Within DFT-r2SCAN, orthorhombic Si3O6N2 (Fmm2) is found to have a density of 1.97 g/cm³, an energy above competing phases of 12 meV/atom and a cohesive energy of 6.16 eV/atom.
Within r²SCAN+U, NaCo2As3O10 (P-1) is found to have a formation energy of -1.53 eV per atom.